According to r²SCAN+SOC, conduction electrons in rhombohedral ZnAlAsS (space group R3m) has a thermopower S with 1e+18 carriers/cm³ at 300 K of -290 μV/K, a thermopower S with 1e+19 carriers/cm³ at 300 K of -119 μV/K and a thermopower S with 1e+20 carriers/cm³ at 300 K of -32 μV/K.